DFT results

crystal  symmetry  case  theory  remark  result
inverse perovskite Ca3OSn  -  -3% [111] uniaxial strain  PBEsol  -  strain energy 8.076 meV atom⁻¹; uniaxial stress (tension positive) -3.932 GPa
rhombohedral CdPb4STe4  R-3m  +3% [1-100] uniaxial strain, lateral dimensions fixed  PBEsol  -  strain energy 5.921 meV atom⁻¹; uniaxial stress (tension positive) 1.966 GPa
SrSiO3  Pm-3m  -0.8% uniaxial strain along [110]  LDA  -  strain energy 0.838 meV atom⁻¹; uniaxial stress (tension positive) -3.506 GPa
rhombohedral PbSnTe2  R3m  +1.2% [1-100] uniaxial strain  PBEsol  -  strain energy 0.567 meV atom⁻¹; uniaxial stress (tension positive) 0.461 GPa
orthorhombic Al3C2GaO2  Fmm2  +0.8% [010] uniaxial strain  PBEsol  -  strain energy 0.477 meV atom⁻¹; uniaxial stress (tension positive) 1.666 GPa
zinc-blende InP  -  +5.4% shear deformation between [001] and [110]  Vashishta (force field)  -  strain energy 8.470 meV atom⁻¹; stress in shear 1.977 GPa
monoclinic AlAs3NSb3  Cm  +1.5% equibiaxial strain in (001)  r2SCAN  doubtful: it relaxed to a cell whose proportions differ from the given one's by over 8%  strain energy 2.229 meV atom⁻¹; mean in-plane stress σ∥ (positive = tensile) 0.876 GPa
B19 PtV  -  +4.5% [001] uniaxial strain  PET-OMAD-S (machine-learned potential)  -  strain energy 26.86 meV atom⁻¹; uniaxial stress (tension positive) 12.99 GPa
tetragonal Al2AsIn2P3  P-4m2  -1.5% [110] uniaxial strain  PET-MAD-S 1.6 (machine-learned potential)  -  strain energy 1.001 meV atom⁻¹; uniaxial stress (tension positive) -0.924 GPa
rhombohedral S3Sc2  R-3c  +1.6% biaxial strain in (11-20), no Poisson relaxation  MACE-MPA-0 (machine-learned potential)  -  strain energy 5.846 meV atom⁻¹; mean in-plane stress σ∥ (positive = tensile) 2.655 GPa
tetragonal As2La2O2PdZn  P-4m2  +0.8% [100] uniaxial strain  MACE-MPA-0 (machine-learned potential)  -  strain energy 0.359 meV atom⁻¹; uniaxial stress (tension positive) 0.782 GPa
monoclinic Ba2Br2HgO2  C2/m  +1.2% [001] uniaxial strain  r2SCAN+D4  -  strain energy 0.523 meV atom⁻¹; uniaxial stress (tension positive) 0.523 GPa